Simulation summary

CoAl (space group P213); PBEsol+DMFT; largest paramagnetic-state d-shell local moment at long times: 0.212 μ_B; largest equal-time local magnetic moment of any d shell: 1.350 μ_B
Cs4RbCuO2Te (space group P4/mmm, no. 123), on the lattice of Cs4RbCuO2Se; PBEsol (remark: doubtful); relative permittivity εr (electronic contribution, averaged over directions): 3.872; long-wavelength index of refraction (isotropic average): 1.968
SrBi2O4 (space group C2/m, no. 12), -0.75% biaxial strain in the (100) plane; rVV10; strain energy per atom: 0.521 meV atom⁻¹; mean biaxial stress (tension positive): -0.603 GPa
RuNiAgAl2 (space group I4mm, no. 107); r2SCAN; ΔEf: -0.44 eV/atom
GeSb2S4 (space group R-3m, no. 166); rVV10; directionally averaged hole effective mass (harmonic mean): 0.419 m_e; GH: 25.87 GPa; VRH Young's modulus: 64.34 GPa; elastic modulus C11: 99.87 GPa; elastic modulus C12: 28.83 GPa
ZrAlZn (space group I4mm, no. 107); r2SCAN+SOC; volume per atom: 17.4 Å³ per atom
SmLa2O4Br (space group P4/mmm); PBEsol; incompressibility: 58 GPa
PtAu5 (space group Cmmm); HSE06; volume per atom: 17.1 Å³ per atom
TaAsO5 (space group P4/nmm, no. 129); r2SCAN+D3(BJ) (remark: doubtful: it includes the strain energy of another functional's geometry); ΔEf: -2.22 eV/atom
Y10CuAu (space group I4/mmm, no. 139), on the lattice of La10CuAu; PBEsol (remark: without LO-TO splitting); highest Γ-point phonon frequency: 142 1/cm
NaRuF6 (space group R-3, no. 148); MS2 (remark: doubtful: it includes the strain energy of another functional's geometry); ΔEf: -2.03 eV/atom
LaTeF (space group P4/nmm, no. 129); PBEsol; volume per atom: 22.7 Å³ per atom
LaInAlSn (space group Pmmm, no. 47); LDA; volume per atom: 24.1 Å³ per atom
quaternary Heusler MnCoNiSn; MS-PBEl; D(E) averaged from about 0.2 eV below to about 0.2 eV above EF: 0.295 states/eV per atom; mean Fermi velocity ⟨vF⟩: 6.296 10⁵ m/s; spin polarisation of the electronic states near the Fermi level: 13.78 %; highest spin moment of any atom: 3.777 μ_B
MgCd3SeTe3 (space group C2, no. 5), on the lattice of MgMn3SeTe3; LC-ωPBE; theoretical VBM–CBM gap: 6.46 eV
AuCu (space group I41/amd, no. 141); r2SCAN; D(E) averaged from about 0.2 eV below to about 0.2 eV above EF: 0.271 states/eV per atom; mean Fermi velocity ⟨vF⟩: 11.80 10⁵ m/s; free-carrier plasma energy averaged over all directions: 8.218 eV; in-plane Drude plasma frequency: 7.893 eV; bare c-axis plasma frequency ωp,c: 8.831 eV; ρ × λ (directional average): 8.627 10⁻¹⁶ Ω m²
FeCo4Mn (space group P6/mmm, no. 191), -1.2% uniaxial strain along [0001]; PBEsol (remark: doubtful); D(E) averaged from about 0.2 eV below to about 0.2 eV above EF: 1.042 states/eV per atom; spin polarisation of the electronic states near the Fermi level: -29.43 %; highest spin moment of any atom: 2.694 μ_B; strain energy per atom: 1.868 meV atom⁻¹; axial stress under uniaxial loading (tensile positive): -4.689 GPa
LaNbGe (space group P4/nmm, no. 129); PBEsol; elastic modulus C33: 110.2 GPa; elastic modulus C44: 6.56 GPa; free-carrier plasma energy averaged over all directions: 2.783 eV; in-plane Drude plasma frequency: 3.053 eV; bare c-axis plasma frequency ωp,c: 2.144 eV; ρ × λ (directional average): 21.94 10⁻¹⁶ Ω m²
MoPt2-type VNi2, -0.8% biaxial strain in the (001) plane; MEAM (force field) (remark: doubtful: it relaxed to a cell whose proportions differ from the given one's by over 8%); strain energy per atom: 1.796 meV atom⁻¹; mean biaxial stress (tension positive): -2.980 GPa
Zn2Sn3O8 (space group C2/m, no. 12); r2SCAN; static k value: 11.7
InAl3N4 (space group P3m1), at 16 GPa; r2SCAN; volume per atom: 10.8 Å³ per atom
MoCr5 (space group C2/m, no. 12); r2SCAN; lowest optical-branch frequency at the BZ center (negative for an imaginary mode): 168.7 1/cm
NiRhCo8 (space group P4/m); BEEF-vdW; D(E) averaged from about 0.4 eV below to about 0.4 eV above EF: 1.182 states/eV per atom; spin polarisation of the electronic states near the Fermi level: -67.90 %; highest spin moment of any atom: 1.751 μ_B; excess enthalpy over a mechanical mixture of I4/m RhCo4 and I4/m NiCo4: 2.788 meV atom⁻¹
half-Heusler YPtSb; r2SCAN; electron effective mass: 0.05 m_e